{"formula": "ordered Mg0.2Zn0.8O", "sg": "R3m, rhombohedral", "xc": "GGA-PBEsol", "bulk modulus [GPa]": 140}
{"formula": "ordered GdNiSi2.5Ge0.5", "sg": "Amm2, orthorhombic", "xc": "HSE", "E_f [eV atom⁻¹]": -0.60}
{"formula": "ScAu4Al", "sg": "F-43m, cubic", "xc": "WC", "cell volume per atom [Å³/atom]": 18.8}
{"formula": "ordered Si0.3Ge0.7", "sg": "R3m, rhombohedral", "case": "+1% biaxial strain in the (0001) plane", "xc": "PET-OMat-S (machine-learned potential)", "remark": "without LO-TO splitting", "ω_max(Γ) [cm^-1]": 443}
{"formula": "Cs2Cd2SSe2", "sg": "C2/m, monoclinic", "case": "+2% biaxial strain in the (100) plane", "xc": "HSE", "theoretical E_gap [eV]": 2.28}
{"formula": "ordered Mg0.25Hg0.375Zn0.375Se", "sg": "P3m1, trigonal", "xc": "HSE", "cell volume per atom [Å³/atom]": 26.3}
{"formula": "SiC2N4", "sg": "Pn-3m", "case": "at 2 GPa", "xc": "r²SCAN", "a-axis lattice constant [Å]": 6.603, "crystal density [g cm⁻³]": 1.247, "mean nearest-neighbour distance [Å]": 1.262, "shortest bond length from N to its first coordination sphere [Å]": 1.196, "d_max from N to its first coordination shell [Å]": 1.196, "volume change [%]": -1.724}
{"formula": "MgTiIrZn", "sg": "F-43m, cubic", "xc": "MS2", "cell volume per atom [Å³/atom]": 15.0}
{"formula": "In7As5Sb2", "sg": "I-4m2", "xc": "HSE", "theoretical E_gap [eV]": 0.15}
{"formula": "lithium fluoride", "sg": "Fm-3m, cubic", "case": "+1.6% biaxial strain in the (110) plane, other dimensions held", "xc": "DD-r2SCANH", "theoretical E_gap [eV]": 15.21, "measured": "unstrained LiF (Fm-3m): band gap = 14.0 eV"}
{"formula": "Zr2PtPdGe2", "sg": "P-6m2", "xc": "GGA-PBEsol", "E_f [eV atom⁻¹]": -0.86}
{"formula": "Mo3Se4TeS", "sg": "Cm, monoclinic", "xc": "HSE", "theoretical lowest direct band-gap energy E_dir [eV]": 0.871}
{"formula": "CaPtAuIn", "sg": "R3m, rhombohedral", "case": "on the lattice of SrPtAuIn", "xc": "HSE", "theoretical E_gap [eV]": 0.00}
{"formula": "CuAgGa2Se2Te2", "sg": "P1, triclinic", "case": "on the lattice of CuAgAl2Se2Te2", "xc": "GGA-PBEsol", "theoretical lowest direct band-gap energy E_dir [eV]": 0.186}
{"formula": "CrB-type calcium monosilicide", "xc": "r²SCAN", "density of states N(E) averaged over approximately E_F ± 0.2 eV [states/eV per atom]": 0.383, "Fermi velocity averaged over the Fermi surface [10⁵ m/s]": 3.773, "intraband plasma frequency ω_p (isotropic average) [eV]": 2.685, "ρ × λ (directional average) [10⁻¹⁶ Ω m²]": 32.09}
{"formula": "La3InO", "sg": "P4/mmm", "xc": "GGA-PBEsol", "density of states N(E) averaged over approximately E_F ± 0.2 eV [states/eV per atom]": 0.804, "isotropic shear modulus μ (Hill approximation) [GPa]": 31.30, "E_VRH [GPa]": 80.81, "second-order elastic constant C11 [GPa]": 95.19, "second-order elastic constant C12 [GPa]": 43.88, "second-order elastic constant C13 [GPa]": 51.40}
{"formula": "Rb2VCl3F", "sg": "Immm", "xc": "mBEEF", "remark": "not the ground state; doubtful", "effective mass of electrons [m₀]": 1.05}
{"formula": "Ta4Co3", "sg": "P6/mmm, hexagonal", "xc": "MS-PBEl", "cell volume per atom [Å³/atom]": 14.2}
{"formula": "Hf6NiGe2", "sg": "P-62m, hexagonal", "xc": "r²SCAN", "density of states N(E) averaged over approximately E_F ± 0.2 eV [states/eV per atom]": 0.801}
{"formula": "CsK2InCl6", "sg": "R3", "case": "-2% biaxial strain in the (0001) plane", "xc": "r²SCAN", "remark": "without LO-TO splitting", "ω_max(Γ) [cm^-1]": 268}
{"formula": "CuInGe", "sg": "F-43m, cubic", "xc": "r²SCAN", "cell volume per atom [Å³/atom]": 19.9}
{"formula": "Rb2CrF5", "sg": "P4/mmm", "case": "+4.5% biaxial strain in the (001) plane, other dimensions held", "xc": "HSE03", "magnetic moment [Bohr magnetons per atom]": 0.00}
{"formula": "ordered HgS0.25Se0.5Te0.25", "sg": "P2/m, monoclinic", "xc": "TASK", "remark": "doubtful", "density of states N(E) averaged over approximately E_F ± 0.2 eV [states/eV per atom]": 0.453}
{"formula": "AlB3N4", "sg": "P-43m, cubic", "case": "+3% uniaxial strain along [111]", "xc": "HSE06+BSE", "n(589 nm) with excitonic effects": 2.158}
{"formula": "ordered Mg0.4Zn0.6S0.2Se0.8", "sg": "R3m, rhombohedral", "case": "-1.6% biaxial strain in the (10-10) plane", "xc": "PBE0", "cell volume per atom [Å³/atom]": 23.2}
{"formula": "Hf2PtS6", "sg": "P-3m1, trigonal", "xc": "r2SCAN+D3(BJ)", "cell volume per atom [Å³/atom]": 21.1}
{"formula": "In2Al2N3Sb", "sg": "Pm, monoclinic", "case": "+1.5% biaxial strain in the (100) plane", "xc": "LDA", "density of states N(E) averaged over approximately E_F ± 0.2 eV [states/eV per atom]": 0.149}
{"formula": "Pb4HgS2Se3", "sg": "R3m, rhombohedral", "xc": "HSE", "theoretical lowest direct band-gap energy E_dir [eV]": 1.350}
{"formula": "MgZnPbSnS4", "sg": "P2/m, monoclinic", "xc": "r2SCAN+rVV10+SOC", "remark": "doubtful: it includes the strain energy of another functional's geometry", "E_f [eV atom⁻¹]": -0.83}
{"formula": "tantala", "sg": "Cmmm, orthorhombic", "case": "+2% biaxial strain in the (001) plane", "xc": "GGA-PBEsol", "a-axis lattice constant [Å]": 3.922, "b [Å]": 13.28, "lattice parameter c [Å]": 3.857, "crystal density [g cm⁻³]": 7.306, "mean nearest-neighbour distance [Å]": 1.959, "shortest bond length from Ta to its first coordination sphere [Å]": 1.929, "measured": "unstrained Ta2O5 (phase not stated): density = 8.2 g/cm³ (printed as specific gravity)"}
{"formula": "ZnCuSi", "sg": "F-43m, cubic", "xc": "GGA-PBEsol", "bulk modulus [GPa]": 107}
{"formula": "SrNiZnGe2", "sg": "I4mm, tetragonal", "xc": "MACE-MPA-0 (machine-learned potential)", "cell volume per atom [Å³/atom]": 19.4}